DFT results

Task: estimate the DFT (PBEsol) result for a neutral native Sb interstitial (Sbᵢ) in TaBaSbO₆ (space group P312, trigonal) (27-atom cell).
Answer: maximum atomic displacement in the host lattice 2.026 angstrom

Q: What does DFT (PBEsol) give for a neutral O interstitial in NbWMoSi6 (space group Fmm2) (27-atom cell)?
A: The maximum atomic displacement in the host lattice is 0.207 angstrom.

Task: estimate the DFT (PBE) result for a neutral O interstitial in δ-MoN (space group P63mc) (32-atom cell).
Answer: maximum atomic displacement in the host lattice 0.345 angstrom

Q: What does DFT (PBE) give for a neutral Cl vacancy (4-fold site) in KLaCl4 (space group R-3m) (24-atom cell)?
A: The maximum atomic displacement in the host lattice is 0.187 angstrom.

Task: estimate the PBE+D3(BJ) result for a neutral native Te interstitial (Teᵢ) in ZrBaTe₆ (space group Amm2, orthorhombic) (32-atom cell).
Answer: maximum atomic displacement in the host lattice 0.962 angstrom

Q: What does DFT (PBEsol) give for a neutral Al interstitial in α-AlF3 (space group R-3c) (32-atom cell)?
A: The maximum atomic displacement in the host lattice is 0.284 angstrom.

Q: What does r2SCAN+D3(BJ) give for a neutral native Se interstitial (Seᵢ) in WNbSe₄ (space group P6̄m2, hexagonal) (54-atom cell)?
A: The maximum atomic displacement in the host lattice is 1.201 angstrom.

Q: What does DFT (PBEsol) give for neutral O in an interstitial position (Oᵢ) in TaSi₄C₅ (space group P3m1, trigonal) (40-atom cell)?
A: The maximum atomic displacement in the host lattice is 0.234 angstrom.